First-principles data

## CoScC2 (space group Amm2)
WC results
remark: doubtful: it includes the strain energy of another functional's geometry
energy of formation: -0.4 eV per atom

## Ni3CoSe2S2 (space group Cmm2), m/n superlattice, m = 1, n = 1
PBEsol results
energy of formation: -0.4 eV per atom

## ZrHfB (space group P2/c), m/n superlattice, m = 2, n = 2
r²SCAN results
energy of formation: -0.5 eV per atom

## W2Co5Ir5 (space group Pmma), 2 + 2 superlattice
r²SCAN results
remark: doubtful: it includes the strain energy of another functional's geometry
energy of formation: 0.0 eV per atom

## ordered Sr0.5Ca0.5O (space group R-3m), m/n superlattice, m = 1, n = 1
HSE06 results
energy of formation: -2.9 eV per atom

## Co8Fe2WNb (space group P-4m2), m/n superlattice, m = 2, n = 2
PBEsol results
energy of formation: 0.0 eV per atom

## Ga6Ba2SiGe (space group Amm2), m/n superlattice, m = 1, n = 1
PET-MAD-S 1.6 (machine-learned potential) results
energy of formation: -0.5 eV per atom

## Rh2CaSrO2 (space group P-4m2), m/n superlattice, m = 1, n = 1
TM results
remark: doubtful: it includes the strain energy of another functional's geometry
energy of formation: -1.2 eV per atom

## Ta3Sb (space group Pm-3n)
MS-B86bl results
remark: doubtful: it includes the strain energy of another functional's geometry
energy of formation: -0.2 eV per atom

## Sn4CuNi (space group P4/mmm)
BEEF-vdW results
remark: doubtful: it includes the strain energy of another functional's geometry
energy of formation: 0.0 eV per atom

## Ni2Pt4Zr3Hf3 (space group P-1), m/n superlattice, m = 2, n = 2
SevenNet-l3i5 (machine-learned potential) results
energy of formation: -0.9 eV per atom

## ZnNi2IrHf4 (space group R-3m)
PBEsol results
energy of formation: -0.5 eV per atom